compound; space group; case; theory; result
rutile O₂Ru(001) slab; -; 10.8 Å thin film; DFT-r2SCAN; mean density of states in a window of roughly ±0.2 eV centred on E_F 0.417 states/eV per atom
2H-S₂V; P6₃/mmc; 2D slab, 4L; DFT (LDA); "mean density of states in a window of roughly ±0.2 eV centred on E_F 0.896 states/eV per atom; electron spin polarization in an energy window around E_F -11.26 %; largest local spin magnetic moment μ_spin 0.358 μB"
GeSi3C3Sn; P3m1; (11-20) surface, 5.1 Å film; DFT-PBE; mean density of states in a window of roughly ±0.2 eV centred on E_F 0.248 states/eV per atom
WSi₂ (tungsten silicide); -; (110)-oriented slab, film thickness ~9 Å; DFT-PBE; mean density of states in a window of roughly ±0.2 eV centred on E_F 0.485 states/eV per atom